Calculated properties

* monoclinic ordered InP0.5As0.25Sb0.25 in Cm: DFT-PBE lattice constant a 14.49 Å, lattice constant b 4.368 Å, lattice constant c 7.587 Å, density 5.043 g/cm³, mean distance to the nearest neighbour 2.626 Å, β of the conventional cell 100.0 °
* HfNbO4 in P-4m2: DFT-PBEsol lattice constant a 3.542 Å, lattice constant c 5.038 Å, density 8.809 g/cm³, mean distance to the nearest neighbour 2.048 Å
* trigonal VSnS2Se2 in P3m1: r2SCAN+D3(BJ) lattice constant a 3.575 Å, lattice constant c 11.91 Å, density 4.932 g/cm³, mean distance to the nearest neighbour 2.518 Å, shortest distance from V to its first shell of neighbours 2.395 Å, longest distance from V to its first shell of neighbours 2.573 Å
* orthorhombic GaTaO4 in Cmc21, ε_biax = +1% in the (010) plane: DFT-PBE lattice constant a 3.765 Å, lattice constant b 15.99 Å, lattice constant c 5.224 Å, density 6.644 g/cm³, mean distance to the nearest neighbour 1.909 Å, shortest distance from Ga to its first shell of neighbours 1.883 Å
* monoclinic ordered Hf0.5Zr0.25Ti0.25S0.5Se1.5 in Cm, ε_biax = +0.75% in the (100) plane: r2SCAN+D3(BJ) lattice constant a 25.11 Å, lattice constant b 3.704 Å, lattice constant c 6.412 Å, density 5.953 g/cm³, mean distance to the nearest neighbour 2.588 Å, shortest distance from Hf to its first shell of neighbours 2.540 Å
* orthorhombic MnFe2Pd2Ni7 in Pmm2, -0.8% strain applied along the [010] axis: DFT-PBE lattice constant a 3.636 Å, lattice constant b 3.624 Å, lattice constant c 10.96 Å, density 9.087 g/cm³, mean distance to the nearest neighbour 2.533 Å, shortest distance from Fe to its first shell of neighbours 2.473 Å
* orthorhombic PdNi3 in Cmmm: DFT-PBEsol lattice constant a 5.070 Å, lattice constant b 7.086 Å, lattice constant c 2.578 Å, density 10.13 g/cm³, mean distance to the nearest neighbour 2.531 Å
* monoclinic HgSCl in P21/m: PBE+D3(BJ) (remark: doubtful) lattice constant a 4.776 Å